Simulation summary

Q: What does MACE-MPA-0 (machine-learned potential) give for BaPdGa intermetallic in P4/nmm, no. 129?
A: The volume is 29.2 Å³/atom.

Q: What does r²SCAN+rVV10 give for CdZn4Se4Te in Imm2, no. 44?
A: The energy of formation is -0.73 eV/atom.